Calculated properties

Pd2NiAu [P4/mmm]; HSE12s (remark: doubtful: it relaxed to a cell whose proportions differ from the given one's by over 8%); electronic DOS in a window of about ±0.4 eV centered on the Fermi energy 0.246 states/eV per atom; spin polarization P close to the Fermi level -20.29 %; maximum atom-resolved spin moment 1.692 μB
Ge4SiC [I-4m2], substitutional Al impurity at the Ge site (next to 2 C and 2 Ge), site fraction 1/20; OFR2; electronic DOS in a window of about ±0.4 eV centered on the Fermi energy 0.138 states/eV per atom
HfNi4Au [F-43m], substitutional Co impurity at the Ni site, site fraction 1/16; r2SCAN; electronic DOS in a window of about ±0.4 eV centered on the Fermi energy 0.702 states/eV per atom; spin polarization P close to the Fermi level -21.94 %; total magnetic moment per cell 3.436 μB; maximum atom-resolved spin moment 1.620 μB
Pt5AlSi [P4/mmm]; HSE06; electronic DOS in a window of about ±0.4 eV centered on the Fermi energy 0.329 states/eV per atom
MoFe4Pt [F-43m], substitutional Pb impurity at the Mo site, site fraction 1/4; PBEsol (remark: doubtful); electronic DOS in a window of about ±0.4 eV centered on the Fermi energy 0.847 states/eV per atom; spin polarization P close to the Fermi level -0.75 %; total magnetic moment per cell 28.02 μB; maximum atom-resolved spin moment 1.899 μB
TiS [P-6m2], substitutional Cu impurity at the Ti site, site fraction 1/18; PBEsol; electronic DOS in a window of about ±0.4 eV centered on the Fermi energy 0.427 states/eV per atom
Sc2Cu3Ga [R-3m]; LDA; electronic DOS in a window of about ±0.4 eV centered on the Fermi energy 0.884 states/eV per atom
Ti4AgAl5 [P4/mmm], neutral missing Ti atom (site 2 of 2), supercell size: 40 atoms; HSE06; electronic DOS in a window of about ±0.4 eV centered on the Fermi energy 0.434 states/eV per atom
EuGa4 [I4/mmm], neutral Ga on the Eu site, supercell size: 25 atoms; PBEsol (remark: doubtful); electronic DOS in a window of about ±0.4 eV centered on the Fermi energy 0.804 states/eV per atom
Ca2Ir3Si [R-3m], neutral missing Ir atom, supercell size: 24 atoms; BEEF-vdW; electronic DOS in a window of about ±0.4 eV centered on the Fermi energy 0.573 states/eV per atom
Y2VIr3 [R-3m], neutral missing Ir atom, supercell size: 24 atoms; PBEsol; electronic DOS in a window of about ±0.4 eV centered on the Fermi energy 0.650 states/eV per atom
BaSr4Zn [P4/mmm]; r2SCAN; electronic DOS in a window of about ±0.4 eV centered on the Fermi energy 1.144 states/eV per atom
Zr5Si4 [P63/mcm], In substituting for Si (13-fold site), 1 in 16; r2SCAN+SOC; electronic DOS in a window of about ±0.4 eV centered on the Fermi energy 0.532 states/eV per atom
BaNi3Ge2 [P6_3/mmc]; vdW-DF; electronic DOS in a window of about ±0.4 eV centered on the Fermi energy 0.643 states/eV per atom
La2Cu4Ge3As [P4mm], substitutional Si impurity at the Ge site (site 1 of 3), site fraction 1/9; PBEsol; electronic DOS in a window of about ±0.4 eV centered on the Fermi energy 0.250 states/eV per atom
HfPdIn2 [P4/mmm], substitutional Ga impurity at the In site, site fraction 1/16; HSE06; electronic DOS in a window of about ±0.4 eV centered on the Fermi energy 0.322 states/eV per atom
GeNb2SiSb2 [P-4m2], neutral Ge self-interstitial, supercell size: 24 atoms; AM05; electronic DOS in a window of about ±0.4 eV centered on the Fermi energy 0.410 states/eV per atom
TaNbSe8 [P422]; r2SCAN; electronic DOS in a window of about ±0.4 eV centered on the Fermi energy 0.250 states/eV per atom
La2Pd2Si3Ge [Amm2]; r2SCAN; electronic DOS in a window of about ±0.4 eV centered on the Fermi energy 0.365 states/eV per atom; LaPdGe2–LaPdSi2 mixing energy (Cmcm endmembers as reference) -11.08 meV atom⁻¹
Ti2VGe6 [C222]; vdW-DF3-opt2; electronic DOS in a window of about ±0.4 eV centered on the Fermi energy 0.432 states/eV per atom
CaAuMgZnGa [C2]; WC; electronic DOS in a window of about ±0.4 eV centered on the Fermi energy 0.456 states/eV per atom
Sc2PBi [R3m], neutral P-on-Bi antisite, 28-atom cell; N12; electronic DOS in a window of about ±0.4 eV centered on the Fermi energy 0.666 states/eV per atom
Sr2Pt3AgSn4 [P-4m2], substitutional Pd impurity at the Pt site (4-fold site), site fraction 1/12; SOGGA11; electronic DOS in a window of about ±0.4 eV centered on the Fermi energy 0.448 states/eV per atom
WAl4 [Cm], Zr substituting for W (11-fold site), 1 in 9; AM05; electronic DOS in a window of about ±0.4 eV centered on the Fermi energy 0.318 states/eV per atom
La2Ni3Ga2 [P21/m], neutral La vacancy (12-fold site), 28-atom cell; optPBE-vdW; electronic DOS in a window of about ±0.4 eV centered on the Fermi energy 0.655 states/eV per atom
Cu2CoTi3S8 [R-3m], substitutional P impurity at the S site (next to 1 Cu and 3 Ti), site fraction 1/16; r2SCAN+rVV10; electronic DOS in a window of about ±0.4 eV centered on the Fermi energy 0.327 states/eV per atom; spin polarization P close to the Fermi level 30.99 %; total magnetic moment per cell 0.855 μB; maximum atom-resolved spin moment 0.584 μB
U2PtC2 [I4/mmm], substitutional Zr impurity at the U site, site fraction 1/10; BEEF-vdW; electronic DOS in a window of about ±0.4 eV centered on the Fermi energy 1.456 states/eV per atom; spin polarization P close to the Fermi level 64.97 %; total magnetic moment per cell 12.96 μB; maximum atom-resolved spin moment 1.450 μB
ScAgGa [P31m], neutral Sc-on-Ga antisite, 27-atom cell; HSE06; electronic DOS in a window of about ±0.4 eV centered on the Fermi energy 0.355 states/eV per atom
Nb, Cr on a lattice site, site fraction 1/32; BLYP; electronic DOS in a window of about ±0.4 eV centered on the Fermi energy 1.415 states/eV per atom
PdIn [Pm-3m], substitutional Ca impurity at the In site, site fraction 1/16; BEEF-vdW; electronic DOS in a window of about ±0.4 eV centered on the Fermi energy 0.387 states/eV per atom
WC-type TaN, substitutional B impurity at the N site, site fraction 1/18; HSE06; electronic DOS in a window of about ±0.4 eV centered on the Fermi energy 0.234 states/eV per atom
Pt3Cu2Al10 [I4/mmm], neutral missing Al atom (next to 6 Al, 2 Cu and 2 Pt), supercell size: 30 atoms; HSE06; electronic DOS in a window of about ±0.4 eV centered on the Fermi energy 0.315 states/eV per atom